## bixbyite indium oxide [Ia-3], Mg–Zn complex (Mg(In)–Zn(In)), charge -1, spin 1/2, on the In site with 6 O at a mean 2.18 Å and the In site with 6 O at a mean 2.19 Å, about C1 symmetry, nucleus: In with 6 O at 2.15 to 2.20 Å, 2.17 Å from the atom with the most spin
PBEsol on HSE06 geometries results
remark: this charge is never the stable one
quadrupole coupling eQVzz/h of ¹¹⁵In: -107 MHz
net spin on the atom (in its Voronoi cell): -0.007 electrons